Mn6IrPd (No. 187)
functional: PW91
remark: doubtful
N(E) within ~0.2 eV of E_F: 0.757 states/eV per atom

WAg (No. 65)
functional: optB88-vdW
remark: doubtful
N(E) within ~0.2 eV of E_F: 0.657 states/eV per atom
avg. Fermi velocity v_F: 5.717 10⁵ m/s

ScBN2 (No. 187), constrained to the AlBN2 lattice
functional: rVV10
N(E) within ~0.2 eV of E_F: 0.441 states/eV per atom
avg. Fermi velocity v_F: 2.572 10⁵ m/s

HfNbSe4 (No. 12)
functional: PBE+D3(BJ)
N(E) within ~0.2 eV of E_F: 0.418 states/eV per atom